DFT results

* BaGe2As2 [P4_2mc]: r2SCAN+rVV10 elastic stiffness constant C11 107 GPa, elastic stiffness constant C12 18.7 GPa, elastic stiffness constant C13 30.9 GPa, elastic stiffness constant C33 91.3 GPa, elastic stiffness constant C44 33.9 GPa, elastic stiffness constant C66 24.0 GPa